First-principles data

Within HSE, a nearest-neighbor V_Si–B_Si pair in zinc blende Si0.5Ge0.5 (an ordered alloy, charge 0, spin 1/2, about Cs symmetry, nucleus: Si with 4 Ge at 2.41 Å, 6.1 Å from the atom with the most spin) is found to have a local spin population from Voronoi analysis of 0.015 electrons, a site-projected net spin of s character (PAW sphere) of 0.001 electrons and a site-projected net spin of p character (PAW sphere) of 0.005 electrons.
Within PBEsol on HSE06 geometries, a nearest-neighbor V_O–V_O pair in ferroelectric orthorhombic HfO2 (charge -1, spin 1/2, on the O site with 4 Hf at a mean 2.18 Å and the O site with 4 Hf at a mean 2.18 Å, about C1 symmetry, nucleus: Hf with 6 O at 2.06 to 2.22 Å, 3.4 Å from the atom with the most spin) (remark: this charge is never the stable one; the electron may be partly the host's own) is found to have a local spin population from Voronoi analysis of 0.053 electrons.
A nearest-neighbor C_i–In_Si pair in Si-I (charge 0, spin 1/2, about Cs symmetry, nucleus: C with 3 Si at 1.80 to 1.83 Å, part of the defect and with the most spin) was studied in DD-PBE0 on HSE06 geometries (remark: sensitive to the k-mesh), where its local spin population from Voronoi analysis equals 0.466 electrons.
A nearest-neighbor V_Si–As_Si pair in 4H-SiC (4H polytype, charge -2, spin 1/2, on the quasi-cubic site of Si and the quasi-cubic site of Si, about C1 symmetry, nucleus: C with 4 Si at 1.88 to 1.90 Å, 2.91 Å from the atom with the most spin) was studied in r2SCAN on HSE06 geometries, where its local spin population from Voronoi analysis equals 0.049 electrons.
A nearest-neighbor V_O–V_O pair in alpha-quartz SiO2 (charge +1, spin 1/2, about C1 symmetry, nucleus: Si with 4 O at 1.61 to 1.62 Å, 3.07 Å from the atom with the most spin) was studied in PBEsol on HSE06 geometries (remark: this charge is never the stable one), where its local spin population from Voronoi analysis equals 0.008 electrons.
The point defect Y_Si in β-Si3N4 (charge -2, spin 1/2, about Cs symmetry, nucleus: Si with 4 N at 1.71 to 1.74 Å, 4.63 Å from the atom with the most spin) was studied in PBEsol on HSE06 geometries (remark: this charge is never the stable one), where its local spin population from Voronoi analysis equals 0.026 electrons.
Within r2SCAN on HSE06 geometries, O on N's site next to a vacancy of Si in Si2N2O in Cmc21 (charge -2, spin 1/2, about C1 symmetry, nucleus: Si with 1 O at 1.63 Å and 3 N at 1.66 to 1.73 Å, 1.66 Å from the atom with the most spin) is found to have a local spin population from Voronoi analysis of 0.005 electrons.